DFT results

Calculations on Ta3PdAg (I4mm) with DFT-r2SCAN yield an Im ε_inter at ħω = 3 eV of 19 and an Im ε_inter at ħω = 5 eV of 10.
Calculations on Zn7Nb (Fm-3m, cubic) with DFT-r2SCAN yield an Im ε_inter at ħω = 0.5 eV of 49, an Im ε_inter at ħω = 0.75 eV of 35, an Im ε_inter at ħω = 1 eV of 28, an Im ε_inter at ħω = 1.25 eV of 23, an Im ε_inter at ħω = 1.5 eV of 19 and an Im ε_inter at ħω = 2 eV of 15.
With DFT-r2SCAN, we obtain for MgSc2P2 (P4/mbm, tetragonal) an Im ε_inter at ħω = 0.5 eV of 25, an Im ε_inter at ħω = 0.75 eV of 17, an Im ε_inter at ħω = 1 eV of 12, an Im ε_inter at ħω = 1.25 eV of 15, an Im ε_inter at ħω = 1.5 eV of 21 and an Im ε_inter at ħω = 2 eV of 20.
With r2SCAN+rVV10, we obtain for K2MgBr6 (C2/m) an Im ε_inter at ħω = 3 eV of 0.06 and an Im ε_inter at ħω = 5 eV of 0.12.
Calculations on CuRhTe4 (P2/m) with r2SCAN+rVV10 yield an Im ε_inter at ħω = 3 eV of 14 and an Im ε_inter at ħω = 5 eV of 6.3.
Calculations on La8InGa2 (Immm) with DFT-r2SCAN yield an Im ε_inter at ħω = 3 eV of 10 and an Im ε_inter at ħω = 5 eV of 5.3.
With DFT-r2SCAN, we obtain for Ga3InAu4Ca2 (P-4m2, tetragonal) an Im ε_inter at ħω = 0.5 eV of 98, an Im ε_inter at ħω = 0.75 eV of 48, an Im ε_inter at ħω = 1 eV of 30, an Im ε_inter at ħω = 1.25 eV of 21, an Im ε_inter at ħω = 1.5 eV of 16 and an Im ε_inter at ħω = 2 eV of 20.
Calculations on Ca2N (dicalcium nitride) (P-3m1, trigonal) with r2SCAN+rVV10 yield an Im ε_inter at ħω = 0.5 eV of 0.00, an Im ε_inter at ħω = 0.75 eV of 0.00, an Im ε_inter at ħω = 1 eV of 0.00, an Im ε_inter at ħω = 1.25 eV of 0.00, an Im ε_inter at ħω = 1.5 eV of 0.02 and an Im ε_inter at ħω = 2 eV of 1.6.
Calculations on Y2Mg3Ga2 (C2/m) with DFT-r2SCAN yield an Im ε_inter at ħω = 3 eV of 11 and an Im ε_inter at ħω = 5 eV of 6.1.
With DFT-r2SCAN, we obtain for Rh3Ho7 (P63mc, hexagonal) an Im ε_inter at ħω = 3 eV of 15 and an Im ε_inter at ħω = 5 eV of 5.1.
With DFT-r2SCAN, we obtain for Cu4Mg2Ca (I4/mmm, tetragonal) an Im ε_inter at ħω = 3 eV of 7.2 and an Im ε_inter at ħω = 5 eV of 3.5.
Calculations on Ga3CuYb (C2/m, monoclinic) with DFT-r2SCAN yield an Im ε_inter at ħω = 0.5 eV of 97, an Im ε_inter at ħω = 0.75 eV of 73, an Im ε_inter at ħω = 1 eV of 33, an Im ε_inter at ħω = 1.25 eV of 20, an Im ε_inter at ħω = 1.5 eV of 16 and an Im ε_inter at ħω = 2 eV of 22.
Calculations on PtNi3 (C2/m, monoclinic) with DFT-r2SCAN yield an Im ε_inter at ħω = 3 eV of 12 and an Im ε_inter at ħω = 5 eV of 5.3.
With DFT-r2SCAN, we obtain for Pt4MgSc2Y (R-3m, rhombohedral) an Im ε_inter at ħω = 0.5 eV of 93, an Im ε_inter at ħω = 0.75 eV of 53, an Im ε_inter at ħω = 1 eV of 41, an Im ε_inter at ħω = 1.25 eV of 22, an Im ε_inter at ħω = 1.5 eV of 16 and an Im ε_inter at ħω = 2 eV of 11.
Calculations on SnInPt4La2 (P-3m1, trigonal) with DFT-r2SCAN yield an Im ε_inter at ħω = 3 eV of 11 and an Im ε_inter at ħω = 5 eV of 8.6.
With DFT-r2SCAN, we obtain for GaCuZr (P63/mmc, hexagonal) an Im ε_inter at ħω = 0.5 eV of 18, an Im ε_inter at ħω = 0.75 eV of 12, an Im ε_inter at ħω = 1 eV of 18, an Im ε_inter at ħω = 1.25 eV of 16, an Im ε_inter at ħω = 1.5 eV of 18 and an Im ε_inter at ħω = 2 eV of 13.
With DFT-r2SCAN, we obtain for Sn4InCu3Sr2 (P-4m2, tetragonal) an Im ε_inter at ħω = 0.5 eV of 36, an Im ε_inter at ħω = 0.75 eV of 22, an Im ε_inter at ħω = 1 eV of 14, an Im ε_inter at ħω = 1.25 eV of 12, an Im ε_inter at ħω = 1.5 eV of 17 and an Im ε_inter at ħω = 2 eV of 19.
Calculations on Zn2PdRh (P4/mmm, tetragonal) with DFT-r2SCAN yield an Im ε_inter at ħω = 3 eV of 11 and an Im ε_inter at ħω = 5 eV of 5.0.
With DFT-r2SCAN, we obtain for Rh6Fe2B (Fm-3m, cubic) an Im ε_inter at ħω = 3 eV of 14 and an Im ε_inter at ħω = 5 eV of 5.0.
Calculations on SrMo6S8 (R-3) with DFT-r2SCAN yield an Im ε_inter at ħω = 0.5 eV of 14, an Im ε_inter at ħω = 0.75 eV of 8.3, an Im ε_inter at ħω = 1 eV of 3.3, an Im ε_inter at ħω = 1.25 eV of 2.2, an Im ε_inter at ħω = 1.5 eV of 0.99 and an Im ε_inter at ħω = 2 eV of 5.7.
With DFT-r2SCAN, we obtain for Ga2CuRu (P4/mmm, tetragonal) an Im ε_inter at ħω = 3 eV of 17 and an Im ε_inter at ħω = 5 eV of 11.
With DFT-r2SCAN, we obtain for Ag2CuPd (F-43m, cubic) an Im ε_inter at ħω = 3 eV of 7.9 and an Im ε_inter at ħω = 5 eV of 3.8.
With DFT-r2SCAN, we obtain for Ga2Ni9Fe (P4/mmm, tetragonal) an Im ε_inter at ħω = 0.5 eV of 44, an Im ε_inter at ħω = 0.75 eV of 79, an Im ε_inter at ħω = 1 eV of 67, an Im ε_inter at ħω = 1.25 eV of 51, an Im ε_inter at ħω = 1.5 eV of 40 and an Im ε_inter at ħω = 2 eV of 27.
Calculations on Mg9YCa2 (R-3m, rhombohedral) with DFT-r2SCAN yield an Im ε_inter at ħω = 0.5 eV of 72, an Im ε_inter at ħω = 0.75 eV of 71, an Im ε_inter at ħω = 1 eV of 45, an Im ε_inter at ħω = 1.25 eV of 24, an Im ε_inter at ħω = 1.5 eV of 13 and an Im ε_inter at ħω = 2 eV of 14.
With DFT-r2SCAN, we obtain for Au5PdMg6 (Immm, orthorhombic) an Im ε_inter at ħω = 3 eV of 3.6 and an Im ε_inter at ħω = 5 eV of 2.4.
With r2SCAN+rVV10, we obtain for Sn5Te6 (R-3m) an Im ε_inter at ħω = 0.5 eV of 48, an Im ε_inter at ħω = 0.75 eV of 16, an Im ε_inter at ħω = 1 eV of 6.0, an Im ε_inter at ħω = 1.25 eV of 4.8, an Im ε_inter at ħω = 1.5 eV of 13 and an Im ε_inter at ħω = 2 eV of 45.
Calculations on Sn2CuCa (Immm, orthorhombic) with DFT-r2SCAN yield an Im ε_inter at ħω = 3 eV of 14 and an Im ε_inter at ħω = 5 eV of 5.7.
Calculations on Pd8Cu2Sb (C2/m) with DFT-r2SCAN yield an Im ε_inter at ħω = 3 eV of 11 and an Im ε_inter at ħω = 5 eV of 5.5.
Calculations on PdYAs (P63mc, hexagonal) with DFT-r2SCAN yield an Im ε_inter at ħω = 3 eV of 12 and an Im ε_inter at ħω = 5 eV of 7.9.
Calculations on IrSc3O (Pm-3m, cubic) with DFT-r2SCAN yield an Im ε_inter at ħω = 3 eV of 7.2 and an Im ε_inter at ħω = 5 eV of 5.4.
Calculations on ordered Ba0.75Sr0.25Au (Im-3m, cubic) with DFT-r2SCAN yield an Im ε_inter at ħω = 0.5 eV of 22, an Im ε_inter at ħω = 0.75 eV of 7.0, an Im ε_inter at ħω = 1 eV of 6.2, an Im ε_inter at ħω = 1.25 eV of 5.9, an Im ε_inter at ħω = 1.5 eV of 6.7 and an Im ε_inter at ħω = 2 eV of 6.2.
With DFT-r2SCAN, we obtain for CuRhYLa (Amm2, orthorhombic) an Im ε_inter at ħω = 3 eV of 14 and an Im ε_inter at ħω = 5 eV of 6.5.